First-principles data

When Fr$_4$IBr$_3$ [Im-3m, No. 229] is calculated with DFT-HSE06, the calculated band gap is 4.78 eV.

We ran DFT-PBE on GdSc$_{2}$ [P6/mmm, #191] and found that its crystallographic density D$_{x}$ is 5.06 g/cm³, its decomposition energy (negative if stable) is 60 meV/atom, its cohesive energy is 3.91 eV per atom and its density of states at the Fermi energy is 1.82 per eV per atom.

When ferric vanadate [I4$_{1}$md, #109] is calculated with DFT-r2SCAN, the formation energy is -2.08 eV per atom. As measured, FeVO4 (P-1) has a formation enthalpy of -277.72 kcal/mol (298 K).

When MoN2 [P63/mmc] is calculated with DFT-r2SCAN, the formation energy is -0.41 eV per atom.